HSE06 hybrid DFT run on gallium monophosphide (GaP), substitutional As on the Ga site (As_Ga), net magnetization 1 μB (q = +1), 0 μB (q = 0) (remark: such values missed their lab check) finished: full width at half maximum of the emission band at 0 K for electron capture at charge +1 = 0.18 eV, PL FWHM (0 K, hole capture, initial charge 0) = 0.17 eV
r2SCAN meta-GGA run on c-boron nitride, substitutional Cr on the B site (Cr_B), net magnetization 4 μB (q = -1), 5 μB (q = -2) (remark: such values missed their lab check) finished: PL FWHM (0 K, hole capture, initial charge -2) = 0.52 eV
HISS run on indium gallium zinc oxide (InGaZnO4) (space group P2/m), substitutional N on the O site paired with Zn on the Ga site (N_O–Zn_Ga), with an ordered cation distribution, O site with local environment 2 Ga + 2 Zn, mean neighbour distance 1.99 Å, net spin moment 2 μB when the charge is +2 and 1 μB when it is +1, in a metastable geometry when it is +2 (remark: one charge is never the lowest (negative U); such values missed their lab check) finished: full width at half maximum of the emission band at 0 K for electron capture at charge +2 = 0.51 eV
DD-r2SCAN run on β-Ga2O3 (space group C2/m), Hf on Ga's site next to a vacancy of Ga, on the Ga site with 4 O neighbours at a mean 1.84 Å and the Ga site with 4 O neighbours at a mean 1.84 Å, net spin 1 μB at charge -1 and 0 μB at charge -2, in a metastable form at charge -2 (remark: it has rearranged away from the named sites; one charge is never the lowest (negative U); such values missed their lab check) finished: full width at half maximum of the emission band at 0 K for electron capture at charge -1 = 0.58 eV
HSE06 hybrid DFT run on cubic Y2O3 (space group Ia-3), interstitial H, net spin 1 μB at charge 0 and 0 μB at charge -1, in a metastable form at charge 0 (remark: one charge is never the lowest (negative U); such values missed their lab check) finished: full width at half maximum of the emission band at 0 K for electron capture at charge 0 = 0.59 eV
HISS run on elemental silicon (Si), substitutional Au dopant paired with interstitial Li (Au_Si–Li_i), net magnetization 3 μB (q = +1), 2 μB (q = 0) (remark: the spin is unsure; such values missed their lab check) finished: full width at half maximum of the emission band at 0 K for electron capture at charge +1 = 0.13 eV, PL FWHM (0 K, hole capture, initial charge 0) = 0.13 eV
DD-r2SCAN run on bixbyite In2O3 (space group Ia-3), vacancy of In next to a vacancy of O, on the In site with 6 O neighbours at a mean 2.19 Å, net spin 1 μB at charge 0 and 0 μB at charge -1 (remark: one charge is never the lowest (negative U); the host also self-traps holes; such values missed their lab check) finished: PL FWHM (0 K, hole capture, initial charge -1) = 0.45 eV
r2SCAN meta-GGA run on wurtzite GaN (space group P63mc), interstitial Fe, net spin 5 μB at charge +3 and 4 μB at charge +2 (remark: one charge would lose its carrier to a band; such values missed their lab check) finished: full width at half maximum of the emission band at 0 K for electron capture at charge +3 = 0.33 eV
DD-r2SCAN run on hexagonal lanthanum sesquioxide (space group P-3m1), substitutional N on the O site (N_O), net magnetization 1 μB (q = 0), 0 μB (q = -1) (remark: such values missed their lab check) finished: full width at half maximum of the emission band at 0 K for electron capture at charge 0 = 0.44 eV
HSE06 hybrid DFT run on ordered Hf0.5Zr0.5O2 (space group Pc), substitutional F on the O site (F_O), O site, 1 Hf + 2 Zr neighbours at a mean 2.11 Å, net moment 0 μB at charge +1 and 1 μB at charge 0, metastable form at charge +1 (remark: the host also self-traps holes; such values missed their lab check) finished: PL FWHM (0 K, hole capture, initial charge 0) = 0.56 eV
HISS run on alpha-aluminum(III) oxide (space group R-3c), substitutional Ag on the Al site (Ag_Al), net magnetization 0 μB (q = +2), 1 μB (q = +1) (remark: such values missed their lab check) finished: full width at half maximum of the emission band at 0 K for electron capture at charge +2 = 0.76 eV
HISS run on monoclinic hafnium(IV) oxide (space group P2_1/c), substitutional Y on the Hf site paired with interstitial H (Y_Hf–H_i), net magnetization 0 μB (q = 0), 1 μB (q = -1) (remark: one charge is never the lowest (negative U); the host also self-traps holes; such values missed their lab check) finished: PL FWHM (0 K, hole capture, initial charge -1) = 0.56 eV